1. the reaction MoOF4* + H* → MoOF3* + HF* on Mo(110) precovered with 10.7 H per nm², 1.12 nm² cell: RPBE//rev-vdW-DF2 (remark: the barrier may be too high, as the path starts above the reactants' lowest state; the clean surface's value is doubtful; the barrier may be too low, as DFT didn't follow the whole path) energy of the transition state less that on the clean surface, both relative to the gas 0.96 eV
2. reaction chd* → cyclo[CH2CHCHCHCHCH]* + H* on Ir(111) precovered with 1.9 hfac per nm², 1.61 nm² cell, chd: 1,3-cyclohexadiene, hfac: hexafluoroacetylacetonate: RPBE//rev-vdW-DF2 (remark: the clean surface's cell may differ in width) energy of the transition state less that on the clean surface, both relative to the gas 0.80 eV
3. the reaction N2O* → NO* + N* on Rh(111) precovered with 1.9 (Cp) per nm², 1.57 nm² cell: optB88-vdW//rev-vdW-DF2 (remark: the same calculation in rev-vdW-DF2 missed its lab check on clean surfaces' barriers; the clean surface's cell may differ in width) energy of the transition state less that on the clean surface, both relative to the gas -0.07 eV
4. the reaction Zn(C2H5)2* → Zn(C2H5)* + C2H5* on Ru(0001) precovered with 9.8 O per nm², 1.02 nm² cell: optB88-vdW//rev-vdW-DF2 (remark: the same calculation in rev-vdW-DF2 missed its lab check on clean surfaces' barriers; the clean surface's value is doubtful; it binds differently on the clean surface) energy of the transition state less that on the clean surface, both relative to the gas -0.02 eV